DFT results

## clean (111) surface of silver, band of the symmetric C-H stretch of CH3 bonded to Si (3 modes per cell) at the reacting site after the step SiMe3(NMe2) → SiMe3* + NMe2*, 1.2 nm² cell
r²SCAN+rVV10 results
remark: the product may have lower forms
mean length of the stretching bonds: 1.097 Å
Cartesian force constant between the bond's two atoms (along the bond): 29.3 eV/Å²

## a-In–Ga–Zn–O with cation ratio In:Ga:Zn = 1:2:1, Ga atom (bonded to 4 O; 3.85 Å from the defect) at interstitial H (charge -1; as a hydroxyl; nearest metals In at 2.5 Å, Zn at 2.6 Å, In at 2.7 Å, In at 2.7 Å and Zn at 2.8 Å)
LAK on r²SCAN geometries results
remark: such values missed their lab check; a learned potential made the glass; it may ionize in a larger cell; metals trap two of the electrons, and in HSE06 such forms are almost never as stable as charge +1; includes a lasting rearrangement of the glass
quadrupole coupling C_Q of ⁷¹Ga: 22.4 MHz

## the reaction Ru(Me-amd)2(CO)2* → Ru(Me-amd)2(CO)* + CO* on Ru(0001) precovered with 5.0 CH3 per nm², 1.59 nm² cell, Me-amd: N,N'-dimethylacetamidinate
r²SCAN+rVV10//rev-vdW-DF2 results
remark: the same calculation in rev-vdW-DF2 missed its lab check on clean surfaces' barriers; the clean surface was searched harder than the layer; it binds differently on the clean surface
energy of the transition state less that on the clean surface, both relative to the gas: 3.21 eV

## Al(C2H5)2Cp adsorbed on Al-terminated D023-ZrAl3(110)
optB88-vdW//rev-vdW-DF2 results
remark: the same calculation in rev-vdW-DF2 missed its lab check on binding energies; some starts fell apart, so it may be short-lived
harmonic free energy of adsorption at 10 Pa (200 °C): 0.05 eV
harmonic free energy of adsorption at 10 Pa (300 °C): 0.36 eV
harmonic free energy of adsorption at 10 Pa (400 °C): 0.66 eV